{"formula": "Li2Hf3Os2In2", "sg": "I4/mmm", "xc": "r²SCAN", "E_form [eV per atom]": -0.47}
{"formula": "KScSiO4", "sg": "I-4", "xc": "r²SCAN", "E_form [eV per atom]": -3.04}
{"formula": "BaTl2", "sg": "P63/mmc", "xc": "r²SCAN", "E_form [eV per atom]": -0.51}
{"formula": "MnFeSiO4", "sg": "Pnma", "xc": "r2SCAN+U", "E_form [eV per atom]": -2.37}